{"formula": "ZnTe", "sg": "F-43m", "case": "Al on Zn's site next to Al on Zn's site, charge 0, Cs symmetry, local vibrational mode: the highest of 5, shared by the defect's Al and Al", "xc": "HSE06 at r2SCAN's lattice", "ω_harm (64-site cell, 1 k-point) [cm-1]": 393}
{"formula": "fragmentation of surface-bound SiH3CH3 into CH3 and SiH3 adsorbates on Si-terminated CoSi2(111) after preadsorption of 5.4 × 10¹⁴ Co atoms/cm²", "case": "1.12 nm² surface supercell", "xc": "r2SCAN+rVV10//rev-vdW-DF2", "remark": "the same calculation in rev-vdW-DF2 missed its lab check on clean surfaces' barriers; may include the slab's own magnetism; the program warned about an electronic state; only an estimate, as no saddle converged", "reverse barrier height, Eb,rev, from products at infinite separation on the surface [eV]": 1.27}
{"formula": "Ge dangling bond backed by two Si and one Ge near the interface of SiO2 on relaxed Si0.5Ge0.5(001)", "case": "0.9 Å into the Si0.5Ge0.5 from interface 1, total charge 0, reaction: Ge-H + HF → Ge-F + H2", "xc": "RPBE", "remark": "one path at one site in one model; not checked against measurements", "activation barrier in the forward direction [eV]": 1.74, "reverse energy barrier [eV]": 0.89, "reaction energy, ΔE [eV]": 0.85}
{"formula": "AlI3 on Al/Ni-terminated NiAl(110) with 3.0 Me-amd nm⁻² preadsorbed", "case": "1.64 nm² cell, Me-amd: N,N'-dimethylacetamidinate", "xc": "rev-vdW-DF2", "remark": "this method missed its lab check on clean surfaces; a pose with a barely broken bond is lower; an adsorbed state may be short-lived; it may split as it lands; the clean surface's cell may differ in width; it binds differently on the clean surface", "ΔE_ads relative to the clean surface (positive = weaker adsorption) [eV]": 1.51}
{"formula": "3C-SiC(001) (2×1), H-covered apart from the site", "case": "reaction H2(g) + Cl* → H* + HCl(g) (exchange with a surface group; the two bonds swap partners) at a surface Si atom, Si-H at a neighbouring site, 1.52 nm² periodic surface cell", "xc": "r2SCAN+rVV10", "d_H-Si (new bond, final state) [angstrom]": 1.49}
{"formula": "zinc-blende AlAs", "case": "C–H complex (C_As–H_i), charge -2, atom: C with 4 Al at 1.97 to 2.02 Å, part of the defect", "xc": "DFT (r2SCAN)", "ground-state Bader charge of C [e]": -2.76}
{"formula": "bare W(110) slab", "case": "surface W atom (bonded to 10 W, and to 3 C of the adsorbate; 0.1 Å above the adsorbate-free surface's top heavy atom) beside intact adsorbed Ru(EtCp)2, adsorbed at a surface density of 0.88 × 10¹⁴ per cm²", "xc": "r2SCAN on r2SCAN+rVV10 geometries", "remark": "partly dissociated, with a bond stretched by over 18%", "Bader charge on W in the ground state [e]": 0.39, "W Bader charge (core-hole state, incl. hole charge) [e]": -0.21}
{"formula": "alpha-Al2O3", "case": "La–Mg complex (La_Al–Mg_Al), charge 0, spin 1/2, about C1 symmetry, nucleus: O with 3 Al at 1.86 to 1.97 Å, 1 O at 2.12 Å and 1 Mg at 2.27 Å, with the most spin", "xc": "hybrid DFT (HSE06)", "principal component of A(¹⁷O) with the smallest absolute value [MHz]": 16.7, "intermediate-magnitude principal value of the ¹⁷O hyperfine tensor [MHz]": 17.1, "largest-magnitude principal value of the ¹⁷O hyperfine tensor [MHz]": -223, "core correction A1c to the ¹⁷O Fermi-contact hyperfine coupling [MHz]": 67.4}